{"compound": "LaCu4AsP2", "space_group": "P4/nmm, No. 129", "system": "neutral Cu self-interstitial (Cu_i), simulation box of 32 atoms", "method": "vdW-DF2", "N(E) within ~0.4 eV of EF [states/eV per atom]": 0.169}
{"compound": "Ba2CaCu2ZnO6", "space_group": "P4/mmm, No. 123", "method": "EV93", "N(E) within ~0.4 eV of EF [states/eV per atom]": 0.127}
{"compound": "Li-Ag-Cu compound LiAg4Cu", "space_group": "Amm2, No. 38", "method": "r2SCAN meta-GGA", "cell volume per atom [Å³ per atom]": 16.0}
{"compound": "TiSnS4", "space_group": "Pnc2", "system": "In substituting for Sn, 1 in 4", "method": "r2SCAN meta-GGA", "N(E) within ~0.4 eV of EF [states/eV per atom]": 0.365}
{"compound": "CuPbF6", "space_group": "R-3", "method": "r2SCAN meta-GGA", "cell volume per atom [Å³ per atom]": 14.2}
{"compound": "ordered In0.25Al0.25Ga0.5As0.5Sb0.5", "space_group": "Cm, No. 8", "method": "HSE06 hybrid DFT", "formation energy from the elements [eV/atom]": -0.32}
{"compound": "SO3", "space_group": "P21/c", "system": "Sn substituting for S, 1 in 8", "method": "HISS", "remark": "doubtful", "calculated largest eigenvalue gap in the neighborhood of the Fermi level [eV]": 4.693}
{"compound": "ordered LaTe0.5Se0.25S0.25", "space_group": "P2/m, No. 10", "system": "Cl substituting for Se (Cl_Se), sublattice concentration 1/4", "method": "HSE06 hybrid DFT", "remark": "doubtful: the average over energy may be far from the value at the Fermi level itself, and can even change the other way", "N(E) within ~0.4 eV of EF [states/eV per atom]": 0.395}
{"compound": "hafnium selenide (Hf3Se2)", "space_group": "I4/mmm, No. 139", "method": "r²SCAN+D3(BJ)", "formation energy from the elements [eV/atom]": -1.09}
{"compound": "fluorite-type PtAl2", "space_group": "Fm-3m, No. 225", "system": "As substituting for Pt (As_Pt), sublattice concentration 1/16", "method": "SG4", "remark": "doubtful", "substitutional energy [eV]": 1.30}
{"compound": "Sc3RhGaAl2Ge2", "space_group": "Amm2, No. 38", "method": "DFT (PBEsol)", "elastic Debye temperature θD [K]": 483.8}
{"compound": "Sr-Y-Ag-Al compound SrY2Ag2Al7", "space_group": "C2/m, No. 12", "system": "neutral Ag vacancy (V_Ag), 36-atom supercell, referenced to the pure elements", "method": "DFT (PBEsol)", "E_form [eV]": 1.11}
{"compound": "francium chromium selenide (FrCrSe2)", "space_group": "R3m, No. 160", "system": "(11-20)-oriented surface, film thickness 7.7 Å", "method": "DFT (PBEsol)", "γ_surf [J m⁻²]": 0.30}
{"compound": "RhPt2B", "space_group": "Pmmn", "system": "(100) surface, 5.6 Å film", "method": "HSE12s", "remark": "doubtful: it includes the strain energy of another functional's geometry", "γ_surf [J m⁻²]": 1.90}
{"compound": "Co-Pt-Pd compound Co5Pt2Pd", "space_group": "I4/mmm, No. 139", "system": "Au substituting for Co (Au_Co) (next to 6 Co, 2 Pd and 4 Pt), sublattice concentration 1/20", "method": "r²SCAN+rVV10", "N(E) within ~0.4 eV of EF [states/eV per atom]": 0.800, "near-EF spin polarization [%]": -67.35, "largest local magnetic moment (spin contribution) [Bohr magnetons]": 2.177}
{"compound": "Sc6Sb5Se", "space_group": "C2/m, No. 12", "method": "PET-OMAD-S (machine-learned potential)", "cell volume per atom [Å³ per atom]": 23.7}